Computed values

compound; system; theory; remark; result
amorphous InGaZnO_x (In/Ga/Zn molar ratio 3/1/2); "In atom (with a share of the trapped electrons; neighbours O at 2.16, 2.21, 2.25 and 2.43 Å; nearest metal Ga at 2.73 Å; 2.66 Å from the defect) at interstitial H (charge -1; as a hydroxyl; nearest metals Ga at 2.6 Å, In at 2.7 Å, In at 2.7 Å, Zn at 2.8 Å and Zn at 2.8 Å)"; HSE06 on r2SCAN geometries; "such values missed their lab check, which had only other elements; a learned potential made the glass; metals trap two of the electrons, and in HSE06 such forms are almost never as stable as charge +1; includes a lasting rearrangement of the glass"; "quadrupole coupling C_Q of ¹¹⁵In -240 MHz; field-gradient asymmetry η 0.59"
amorphous InGaZnO_x (In/Ga/Zn molar ratio 3/1/1); "In atom (bonded to 6 O; 2.68 Å from the defect) at interstitial H (charge -1; as H on metal; nearest metals In at 1.8 Å, In at 2.3 Å, In at 2.7 Å, In at 3.0 Å and Ga at 3.2 Å)"; LAK on r2SCAN geometries; "such values missed their lab check, which had only other elements; a learned potential made the glass; usually not the lowest form at this charge"; quadrupole coupling C_Q of ¹¹⁵In 177 MHz
amorphous In-Ga oxide (In:Ga = 1:1); "In atom (bonded to 5 O; 2.58 Å from the defect) at interstitial H (charge +1; as a hydroxyl; nearest metals In at 2.4 Å, Ga at 2.4 Å, Ga at 2.5 Å, In at 2.6 Å and In at 3.8 Å)"; HSE06 on r2SCAN geometries; "such values missed their lab check, which had only other elements; a learned potential made the glass"; quadrupole coupling C_Q of ¹¹⁵In 190 MHz
amorphous In-Ga oxide (In:Ga = 3:1); "In atom (bonded to 7 O; 3.25 Å from the defect) at interstitial H (charge +1; as a hydroxyl; nearest metals In at 2.6 Å, Ga at 2.6 Å, Ga at 2.7 Å, In at 2.9 Å and In at 2.9 Å)"; LAK on r2SCAN geometries; "such values missed their lab check, which had only other elements; a learned potential made the glass; the sign means little, as η is near 1"; quadrupole coupling C_Q of ¹¹⁵In 72 MHz
amorphous In-Ga oxide (In:Ga = 2:1); "In atom (bonded to 6 O; 3.66 Å from the defect) at interstitial H (charge +1; as a hydroxyl; nearest metals In at 2.4 Å, In at 2.4 Å, In at 2.7 Å, Ga at 2.7 Å and Ga at 2.9 Å)"; HSE06 on r2SCAN geometries; "such values missed their lab check, which had only other elements; a learned potential made the glass"; quadrupole coupling C_Q of ¹¹⁵In 160 MHz
amorphous indium zinc oxide with an atomic In:Zn ratio of 5:1; In atom (bonded to 6 O at 2.17 to 2.28 Å), sample 6, generated by quenching, no defect introduced; r2SCAN with semicore states; "such values missed their lab check, which had only other elements; a learned potential made the glass"; quadrupole coupling C_Q of ¹¹⁵In 149 MHz
amorphous InGaZnO_x (In/Ga/Zn molar ratio 1/1/2); "In atom (bonded to 6 O; 3.81 Å from the defect) at an O vacancy (charge +2; the missing O was bonded to 2 In and 2 Zn; nearest metals Zn at 2.3 Å, In at 2.3 Å, In at 2.4 Å, Zn at 2.9 Å and Zn at 3.2 Å)"; HSE06 on r2SCAN geometries; "such values missed their lab check, which had only other elements; a learned potential made the glass; includes a lasting rearrangement of the glass; the sign means little, as η is near 1"; quadrupole coupling C_Q of ¹¹⁵In 156 MHz
amorphous indium gallium oxide with an atomic In:Ga ratio of 1:2; "In atom (bonded to 6 O; 3.75 Å from the defect) at interstitial H (charge -1; as H on metal; nearest metals Ga at 1.7 Å, In at 1.9 Å, Ga at 3.1 Å, Ga at 3.2 Å and In at 3.2 Å)"; LAK on r2SCAN geometries; "such values missed their lab check, which had only other elements; a learned potential made the glass; usually not the lowest form at this charge; includes a lasting rearrangement of the glass"; quadrupole coupling C_Q of ¹¹⁵In 206 MHz